Within DFT (r2SCAN), the sodalite-type MgO(001) surface (3.8 Å film) is found to have an electron affinity of 3.89 eV. Experiment gives MgO (Fm-3m) an electron affinity of 1 eV.
the LiSbSe₂(010) surface (P2₁/m, no. 11) (8.6 Å film) was studied in revPBE+D3(BJ), where its electron affinity equals 4.42 eV.
Within DFT-PBE, the PbGeSSe(100) surface (Pmn2₁, no. 31) (10.2 Å film) is found to have an electron affinity of 3.93 eV.
the Ga₃AsSb₂(110) surface (Cmc2₁, no. 36) (4.1 Å film) was studied in DFT (r2SCAN), where its electron affinity equals 3.68 eV.
The (11-20) surface of MgBe2As2 (P-3m1) (15.1 Å film) was studied in LAK, where its electron affinity equals 3.51 eV.
Within DFT (LDA), the (100) surface of Sr2MgWO6 (I4/m) (5.5 Å film) is found to have an electron affinity of 2.48 eV.
Within DFT (r2SCAN), the AlN(10-10) surface (8.1 Å film) is found to have an electron affinity of 2.79 eV. In experiments on AlN (P63mc), the electron affinity is 1.9 eV.
the AgCuS(100) surface (Cmcm, no. 63) (3.9 Å film) was studied in vdW-DF-C09, where its electron affinity equals 2.80 eV.
Within hybrid DFT (HSE06), the ordered CuIn₀.₅Al₀.₅O₂(11-20) surface (P-3m1, no. 164) (7.7 Å film) is found to have an electron affinity of 3.75 eV.
Within DFT-PBE, the monoclinic wolframite ScNbO₄(001) surface (5.1 Å film) is found to have an electron affinity of 3.99 eV.
A two-dimensional crystal of Ge₂CO₂ (I-4m2, no. 119) (2 layers) was studied in PBE+D3(BJ), where its electron affinity equals 6.01 eV.
the ordered AlP₀.₂As₀.₈(100) surface (I-4, no. 82) (4.5 Å film) was studied in DFT-PBEsol, where its electron affinity equals 4.89 eV.
the antiferrodistortive SrTiO₃(100) surface (8.2 Å film) was studied in DFT-PBE, where its electron affinity equals 3.64 eV. Measurements on SrTiO3 (Pm-3m) find an electron affinity of 3.9 eV.
Within DFT (r2SCAN), the zinc blende MgTe(110) surface (11.5 Å film) is found to have an electron affinity of 3.17 eV.
Within PW91, the GeTe(10-10) surface (P6₃/mmc, no. 194) (7.4 Å film) is found to have an electron affinity of 4.16 eV. When GeTe (R3m) is measured, the electron affinity is 4.2 eV (2e+20 carriers per cm³, from Al-Al2O3-GeTe junction, tunnelling).
the hexagonal ZnTe(11-20) surface (P6₃mc, no. 186) (8.6 Å film) was studied in DFT-PBEsol, where its electron affinity equals 3.24 eV. When ZnTe (zincblende, F-43m) is measured, the electron affinity is 3.53 eV (300 K).